Calculated properties

BaSrZr2S6 in P-6m2 was studied in DFT (PBEsol), where its a-axis lattice constant equals 6.708 Å, its cell parameter along the c axis equals 6.130 Å, its ρ_calc equals 4.169 g/cm^3, its ⟨dNN⟩ equals 2.699 Å, its shortest center-to-vertex distance in the S coordination polyhedron equals 2.535 Å and its longest S bond length in the first coordination shell equals 2.535 Å.